Simulation summary

an O vacancy with added H and Cl near the interface of SiO2 on Si(001) (model 2), 0.8 Å into the Si from interface 1; HISS (remark: one site in one model; one charge is only metastable; the same calculation in HSE06 missed its lab check); ε(+2/0) − E_VBM, Si: -0.23 eV; ε(+1/0) − E_VBM, Si: -0.78 eV
interstitial H in the Si3N4/Si(111) interface region, distance to interface 1 = 0.6 Å, in a-Si3N4, CN(N) = 1 at q = +1, CN(Si) = 1 at q = -1; r2SCAN (remark: one site in one model; a metastable level in HSE06; its rebonding leaves an atom further out short of a bond; the same calculation in HSE06 missed its lab check); ε(0/-1) − E_VBM, Si: 0.41 eV
N on the Si site near the interface of Si4O5N2 on Si(001), located in Si, interface 1 at a distance of 2.1 Å; TASK (remark: one site in one model; includes a wider rearrangement of the stack; the same calculation in HSE06 missed its lab check); ε(+1/0) − E_VBM, Si: 0.75 eV; ε(0/-1) − E_VBM, Si: 0.98 eV
interstitial H in the HfSiO4/Si(001) interface region, 0.1 Å into the amorphous HfSiO4 from interface 2, the lower (001) face of Si against HfSiO4, bonded to 2 Si at charge +1, bonded to 1 Si at charge -1; TASK (remark: one site in one model; a metastable level in HSE06; the same calculation in HSE06 missed its lab check); ε(+1/0) − E_VBM, Si: 0.50 eV; ε(0/-1) − E_VBM, Si: 0.39 eV